Computed values

formula  space group  theory  result
Cu2CaSrO4  P4/mmm, no. 123  Boltzmann equation in r2SCAN+U  wave-like tunneling fraction of the lattice thermal conductivity at 300 K from the Boltzmann transport equation with r2SCAN+U 4.81 %; average phonon linewidth-to-frequency ratio at 300 K from the Boltzmann transport equation with r2SCAN+U 2.46 %
V4ZnCu3O14  P1, no. 1  Boltzmann equation in r2SCAN+U  wave-like tunneling fraction of the lattice thermal conductivity at 300 K from the Boltzmann transport equation with r2SCAN+U 42.50 %; average phonon linewidth-to-frequency ratio at 300 K from the Boltzmann transport equation with r2SCAN+U 5.67 %
V3Si2O8  Pc  Boltzmann equation in r2SCAN+U  wave-like tunneling fraction of the lattice thermal conductivity at 300 K from the Boltzmann transport equation with r2SCAN+U 3.23 %; average phonon linewidth-to-frequency ratio at 300 K from the Boltzmann transport equation with r2SCAN+U 0.95 %
tetragonal Cr2CuO4  I4_1/amd, no. 141  Boltzmann equation in r2SCAN+U  wave-like tunneling fraction of the lattice thermal conductivity at 300 K from the Boltzmann transport equation with r2SCAN+U 7.75 %; average phonon linewidth-to-frequency ratio at 300 K from the Boltzmann transport equation with r2SCAN+U 2.56 %
Mn3Mg2O8  P6_3mc, no. 186  Boltzmann equation in r2SCAN+U  wave-like tunneling fraction of the lattice thermal conductivity at 300 K from the Boltzmann transport equation with r2SCAN+U 2.21 %; average phonon linewidth-to-frequency ratio at 300 K from the Boltzmann transport equation with r2SCAN+U 0.76 %
9R-MnBaO3  -  Boltzmann equation in r2SCAN+U  wave-like tunneling fraction of the lattice thermal conductivity at 300 K from the Boltzmann transport equation with r2SCAN+U 4.96 %; average phonon linewidth-to-frequency ratio at 300 K from the Boltzmann transport equation with r2SCAN+U 1.43 %
Zn2Pd3O8  C2/m  Boltzmann equation in r2SCAN+U  wave-like tunneling fraction of the lattice thermal conductivity at 300 K from the Boltzmann transport equation with r2SCAN+U 2.27 %; κ_lat anisotropy ratio (max/min) at 300 K from BTE calculations using r2SCAN with a Hubbard U correction 2.58; minimum over directions of the lattice thermal conductivity κl at 300 K from Boltzmann transport using r2SCAN with a Hubbard U correction 6.82 W m⁻¹ K⁻¹; mean fractional phonon linewidth ⟨Γ/ω⟩ at T = 300 K from r²SCAN+U 1.6 %; r2SCAN+U direction-averaged lattice thermal conductivity κL at 300 K 13.2 W m⁻¹ K⁻¹
V4Mn3Cs3O16  P-1, no. 2  Boltzmann equation in r2SCAN+U  wave-like tunneling fraction of the lattice thermal conductivity at 300 K from the Boltzmann transport equation with r2SCAN+U 34.18 %; average phonon linewidth-to-frequency ratio at 300 K from the Boltzmann transport equation with r2SCAN+U 3.59 %
Al2V2O7  C2/c  Boltzmann equation in r2SCAN+U  wave-like tunneling fraction of the lattice thermal conductivity at 300 K from the Boltzmann transport equation with r2SCAN+U 18.60 %; average phonon linewidth-to-frequency ratio at 300 K from the Boltzmann transport equation with r2SCAN+U 2.60 %
Ni2La2O5  C2/c, no. 15  Boltzmann equation in r2SCAN+U  wave-like tunneling fraction of the lattice thermal conductivity at 300 K from the Boltzmann transport equation with r2SCAN+U 17.51 %; average phonon linewidth-to-frequency ratio at 300 K from the Boltzmann transport equation with r2SCAN+U 3.84 %
PtFeO4  Cmmm, no. 65  Boltzmann equation in r2SCAN+U  wave-like tunneling fraction of the lattice thermal conductivity at 300 K from the Boltzmann transport equation with r2SCAN+U 0.41 %; mean fractional phonon linewidth ⟨Γ/ω⟩ at T = 300 K from r²SCAN+U 0.8 %
CuMn2P2O8  P-1, no. 2  Boltzmann equation in r2SCAN+U  wave-like tunneling fraction of the lattice thermal conductivity at 300 K from the Boltzmann transport equation with r2SCAN+U 3.75 %; average phonon linewidth-to-frequency ratio at 300 K from the Boltzmann transport equation with r2SCAN+U 1.77 %
Cr2AgYO8  I-4, no. 82  Boltzmann equation in r2SCAN+U  wave-like tunneling fraction of the lattice thermal conductivity at 300 K from the Boltzmann transport equation with r2SCAN+U 16.62 %; κ_lat anisotropy ratio (max/min) at 300 K from BTE calculations using r2SCAN with a Hubbard U correction 1.39; minimum over directions of the lattice thermal conductivity κl at 300 K from Boltzmann transport using r2SCAN with a Hubbard U correction 1.76 W m⁻¹ K⁻¹; average phonon linewidth-to-frequency ratio at 300 K from the Boltzmann transport equation with r2SCAN+U 2.77 %; r2SCAN+U direction-averaged lattice thermal conductivity κL at 300 K 2.21 W m⁻¹ K⁻¹
VAuO4  P-1, no. 2  Boltzmann equation in r2SCAN+U  wave-like tunneling fraction of the lattice thermal conductivity at 300 K from the Boltzmann transport equation with r2SCAN+U 2.53 %; κ_lat anisotropy ratio (max/min) at 300 K from BTE calculations using r2SCAN with a Hubbard U correction 3.25; minimum over directions of the lattice thermal conductivity κl at 300 K from Boltzmann transport using r2SCAN with a Hubbard U correction 4.03 W m⁻¹ K⁻¹; mean fractional phonon linewidth ⟨Γ/ω⟩ at T = 300 K from r²SCAN+U 1.8 %; r2SCAN+U direction-averaged lattice thermal conductivity κL at 300 K 9.70 W m⁻¹ K⁻¹
CuV2O6  P-1  Boltzmann equation in r2SCAN+U  wave-like tunneling fraction of the lattice thermal conductivity at 300 K from the Boltzmann transport equation with r2SCAN+U 7.76 %; average phonon linewidth-to-frequency ratio at 300 K from the Boltzmann transport equation with r2SCAN+U 2.80 %
NiCaP2O7  P-1, no. 2  Boltzmann equation in r2SCAN+U  wave-like tunneling fraction of the lattice thermal conductivity at 300 K from the Boltzmann transport equation with r2SCAN+U 24.56 %; mean fractional phonon linewidth ⟨Γ/ω⟩ at T = 300 K from r²SCAN+U 3.2 %
V3Li4OF11  P1, no. 1  Boltzmann equation in r2SCAN+U  wave-like tunneling fraction of the lattice thermal conductivity at 300 K from the Boltzmann transport equation with r2SCAN+U 39.10 %; average phonon linewidth-to-frequency ratio at 300 K from the Boltzmann transport equation with r2SCAN+U 5.58 %
MnCuCl3  R-3, no. 148  Boltzmann equation in r2SCAN+U+rVV10  wave-like tunneling fraction of the lattice thermal conductivity at 300 K from the Boltzmann transport equation with r2SCAN+U 9.69 %; average phonon linewidth-to-frequency ratio at 300 K from the Boltzmann transport equation with r2SCAN+U 6.22 %
Mg2Ge3O8  P6_3mc, no. 186  Boltzmann equation in r2SCAN+U  wave-like tunneling fraction of the lattice thermal conductivity at 300 K from the Boltzmann transport equation with r2SCAN+U 4.12 %; κ_lat anisotropy ratio (max/min) at 300 K from BTE calculations using r2SCAN with a Hubbard U correction 1.57; minimum over directions of the lattice thermal conductivity κl at 300 K from Boltzmann transport using r2SCAN with a Hubbard U correction 9.85 W m⁻¹ K⁻¹; average phonon linewidth-to-frequency ratio at 300 K from the Boltzmann transport equation with r2SCAN+U 1.31 %; r2SCAN+U direction-averaged lattice thermal conductivity κL at 300 K 13.6 W m⁻¹ K⁻¹
CrNaSi2O6  C2/c, no. 15  Boltzmann equation in r2SCAN+U  wave-like tunneling fraction of the lattice thermal conductivity at 300 K from the Boltzmann transport equation with r2SCAN+U 5.54 %; average phonon linewidth-to-frequency ratio at 300 K from the Boltzmann transport equation with r2SCAN+U 1.25 %
UNiBa2O6  Fm-3m, no. 225  Boltzmann equation in r2SCAN+U  wave-like tunneling fraction of the lattice thermal conductivity at 300 K from the Boltzmann transport equation with r2SCAN+U 8.00 %; average phonon linewidth-to-frequency ratio at 300 K from the Boltzmann transport equation with r2SCAN+U 2.50 %
CrMn2Pb2O9  P-1, no. 2  Boltzmann equation in r2SCAN+U  wave-like tunneling fraction of the lattice thermal conductivity at 300 K from the Boltzmann transport equation with r2SCAN+U 26.82 %; mean fractional phonon linewidth ⟨Γ/ω⟩ at T = 300 K from r²SCAN+U 5.3 %
VMg4O5  I4/m, no. 87  Boltzmann equation in r2SCAN+U  wave-like tunneling fraction of the lattice thermal conductivity at 300 K from the Boltzmann transport equation with r2SCAN+U 1.62 %; average phonon linewidth-to-frequency ratio at 300 K from the Boltzmann transport equation with r2SCAN+U 0.67 %
LaMoO3  Pnma  Boltzmann equation in r2SCAN+U+rVV10  wave-like tunneling fraction of the lattice thermal conductivity at 300 K from the Boltzmann transport equation with r2SCAN+U 7.00 %; average phonon linewidth-to-frequency ratio at 300 K from the Boltzmann transport equation with r2SCAN+U 2.10 %